{"compound": "MgZnAsBr", "space_group": "R3m, no. 160", "method": "DFT-LDA", "atomic volume [Å³ per atom]": 26}
{"compound": "HfZrO4 (hafnium zirconate)", "space_group": "P2_1/c, no. 14", "method": "SevenNet-l3i5 (machine-learned potential)", "atomic volume [Å³ per atom]": 13}